r2SCAN, of the electrons alone, at long wavelengths predicts that magnesium dititanate (Cc, No. 9) has an optical birefringence of 0.137 and a refractive index (RI) of 2.245. As measured, MgTi2O5 (Cmcm) has a refractive index of 2.11 (at 589 nm, least principal value).